Calculated properties

a-Ca0.8B0.2O1.1 on a GaN substrate
functional: r²SCAN with hybrid band edges
remark: a learned potential made the glass
valence-band edge of GaN above that of Ca0.8B0.2O1.1: 0.832 eV

Ti3Co on amorphous ZrO2
functional: r²SCAN with HSE06 band edges
remark: a learned potential made the glass; doubtful
hole injection barrier: 4.21 eV

a-HfSiO4 with an InTi overlayer
functional: r²SCAN with HSE06 band edges
remark: a learned potential made the glass; doubtful
hole injection barrier: 4.65 eV

NbNi on amorphous Al2O3
functional: r²SCAN with HSE06 band edges
remark: a learned potential made the glass; doubtful
hole injection barrier: 4.47 eV

Re3Pt on amorphous ZrO2
functional: r²SCAN with HSE06 band edges
remark: a learned potential made the glass; doubtful
hole injection barrier: 3.53 eV

a-HfO2 with a Sr3Pd overlayer
functional: r²SCAN with HSE06 band edges
remark: a learned potential made the glass; doubtful
hole injection barrier: 4.60 eV

a-AlTaO4 on a GaN substrate
functional: r²SCAN with hybrid band edges
remark: a learned potential made the glass
valence-band edge of GaN above that of AlTaO4: 1.26 eV

Au3Hf on amorphous HfO2
functional: r²SCAN with HSE06 band edges
remark: a learned potential made the glass; doubtful
hole injection barrier: 4.01 eV

amorphous Si0.7P0.3O1.84N0.2 on GaN
functional: r²SCAN with hybrid band edges
remark: a learned potential made the glass
valence-band edge of GaN above that of Si0.7P0.3O1.84N0.2: 1.30 eV

a-HfO2 with a Pt3Ta overlayer
functional: r²SCAN with HSE06 band edges
remark: a learned potential made the glass; doubtful
hole injection barrier: 3.34 eV

Ru3Hf on amorphous Al2O3
functional: r²SCAN with HSE06 band edges
remark: a learned potential made the glass; doubtful
hole injection barrier: 4.00 eV

a-SiO2 with an InRu overlayer
functional: r²SCAN with HSE06 band edges
remark: a learned potential made the glass; doubtful
hole injection barrier: 5.22 eV